Computed values

- ZnSn3O4 in I4mm: r2SCAN+D3(BJ) computed energy band gap 1.52 eV